LDA predicts that the YNaOS (11-20) surface (P3m1) (4.2 Å thick layer) has a VBM depth below vacuum of 5.1 eV.